Computed values

1. Zr3W2 (#139): HSE06 bulk modulus 111 GPa
2. TaHfMo4 (#164): PBEsol lowest optical phonon at the zone centre (negative if imaginary) 127.9 cm⁻¹, resistivity from phonons at 300 K (in the basal plane) 8.659 μΩ cm, resistivity from phonons at 300 K (along c) 8.708 μΩ cm, electron-phonon coupling constant λ 0.379, electrons' mean free path at 300 K 9.521 nm
3. Ti3Pt5 (#123): r2SCAN+SOC density of states within about 0.2 eV of the Fermi level 0.455 states/eV per atom
4. hexagonal Li3P (P63/mmc): SCAN calculated band gap 1.11 eV